vacuum-separated ZrO2 (112) slab containing 8 cation planes and constructed from the tetragonal structure (space group P42/nmc), top and bottom surfaces each with 3 O swapped for as many NH per 37 Å², Miller indices of the 3.6 × 3.6 × 5.2 Å cell by r²SCAN+rVV10 (remark: not checked against measurements; sensitive to the arrangement of H) → magnitude of the difference between its faces' vacuum levels 0.00 eV, change in ionisation energy from the bare film (from the bulk band edge, mean of both faces) -0.69 eV
substrate-free Hf0.5Zr0.5O2 film 6 cation layers thick, cut parallel to the (100) plane of the monoclinic P21/c crystal, Hf/Zr in alternate layers, double-sided adsorption, 4 H2O per side, cell area 27 Å² by LDA on r²SCAN+rVV10 geometries (remark: not checked against measurements; some molecules are loosely bound and turn easily; sensitive to the arrangement of H) → magnitude of the difference between its faces' vacuum levels 0.09 eV
a free-standing (001) film of 6 cation layers cut from monoclinic (P21/c) HfO2, with 2 HCl taken up on each face per 26 Å² cell by r²SCAN on r²SCAN+rVV10 geometries (remark: not checked against measurements; sensitive to the arrangement of H) → magnitude of the difference between its faces' vacuum levels 0.00 eV
anatase TiO2 (001) (bulk I41/amd, free-standing slab, 6 cation layers), 2×2 supercell, 3 × (NH substituted for O) per 57 Å² cell on each surface by r²SCAN on r²SCAN+rVV10 geometries (remark: not checked against measurements; sensitive to the arrangement of H) → magnitude of the difference between its faces' vacuum levels 0.00 eV